Simulation summary

## Si(001)–SiO2 interface, Si atom (bonded to 4 Si at 2.34 to 2.37 Å; 4.4 Å from the defect's centre; 2.4 Å into the Si from the interface) at P on Si's site with added H (charge 0; 3.2 Å into the Si from the interface) in a stack
HSE06 ΔSCF results
remark: atoms' shifts narrowly missed their lab check; one small model of the interface; the frozen core made Si's shifts 12% too large in test molecules
Si 2p core-level shift (CLS) referenced to the same atom in the defect-free cell: -0.02 eV